MnNi2NaO6 (C2, No. 5), neutral Va_{O}, O-rich conditions; r2SCAN+U; formation enthalpy 1.89 eV
ZrSnS4 (P-3m1), neutral S vacancy, S-rich; r2SCAN+rVV10; formation enthalpy 2.25 eV
BaSrFe2O6 (P4/mmm), neutral O vacancy, O-rich; r2SCAN+U; formation enthalpy 0.48 eV
Zr2Sn2S7 (R-3m), neutral S vacancy, S-rich; r2SCAN+rVV10; formation enthalpy 0.78 eV